{"formula": "SrSnF6", "sg": "Fm-3m", "case": "(001) surface, 13.1 Å film", "xc": "r²SCAN", "E_surf [J m⁻²]": 0.31}
{"formula": "WZnAl₂", "sg": "I4̄m2", "case": "(100) surface, 9.2 Å film", "xc": "HSE", "remark": "doubtful: it includes the strain energy of another functional's geometry", "E_surf [J m⁻²]": 2.45}
{"formula": "Ti₂NiAu", "sg": "P4mm", "case": "(110) surface, 11.1 Å film", "xc": "BEEF-vdW", "remark": "doubtful: it includes the strain energy of another functional's geometry", "E_surf [J m⁻²]": 1.61}
{"formula": "AuCuSeS₃", "sg": "P2₁/m", "case": "(001) surface, 7.6 Å film", "xc": "GGA-PBEsol", "E_surf [J m⁻²]": 0.30}
{"formula": "Fe₉Ge", "sg": "C2/m", "case": "(010) surface, 7.9 Å film", "xc": "GGA-PBEsol", "E_surf [J m⁻²]": 2.63}
{"formula": "Nb₂Pt", "sg": "I4/mcm", "case": "(101) surface, 6.0 Å film", "xc": "r2SCAN+D3(BJ)-ATM+SOC", "remark": "doubtful: it includes the strain energy of another functional's geometry", "E_surf [J m⁻²]": 2.72}
{"formula": "ScAu4", "sg": "I4/m", "case": "(001) surface, 8.1 Å film", "xc": "HSE", "remark": "doubtful: it includes the strain energy of another functional's geometry", "E_surf [J m⁻²]": 1.44}
{"formula": "Au₆In₃Sb₂", "sg": "P2₁/c", "case": "(001) surface, 9.8 Å film", "xc": "PET-OMat-S (machine-learned potential)", "remark": "doubtful: the cells may differ in a second way, such as a distortion that only some of them made, so their differences needn't come from the stated change", "E_surf [J m⁻²]": 0.31}
{"formula": "PtNi₂Cu₃", "sg": "P6̄m2", "case": "(112̄0) surface, 5.2 Å film", "xc": "r²SCAN", "E_surf [J m⁻²]": 1.93}
{"formula": "ZnVO₃", "sg": "P1̄", "case": "(001) surface, 15.0 Å film", "xc": "HSE", "E_surf [J m⁻²]": 0.49}
{"formula": "Y₃Co", "sg": "Pnma", "case": "(001) surface, 12.3 Å film", "xc": "MACE-MPA-0 (machine-learned potential)", "E_surf [J m⁻²]": 0.95}
{"formula": "La₆RhSn₂", "sg": "P6̄2m", "case": "(101̄0) surface, 22.0 Å film", "xc": "BLYP", "remark": "doubtful: it includes the strain energy of another functional's geometry", "E_surf [J m⁻²]": 0.57}
{"formula": "VCr₂", "sg": "Cmcm", "case": "(010) surface, 6.1 Å film", "xc": "GGA-PBEsol", "E_surf [J m⁻²]": 3.40}
{"formula": "FeCo₃Ni₃", "sg": "P6₃/m", "case": "(101̄0) surface, 11.3 Å film", "xc": "MACE-MPA-0 (machine-learned potential)", "E_surf [J m⁻²]": 2.64}
{"formula": "BaCaSb", "sg": "P4/nmm", "case": "(100) surface, 9.9 Å film", "xc": "LDA", "remark": "doubtful: it includes the strain energy of another functional's geometry", "E_surf [J m⁻²]": 0.58}
{"formula": "CaY2Ru", "sg": "P4/mmm", "case": "(110) surface, 9.6 Å film", "xc": "HISS", "remark": "doubtful: it includes the strain energy of another functional's geometry", "E_surf [J m⁻²]": 1.05}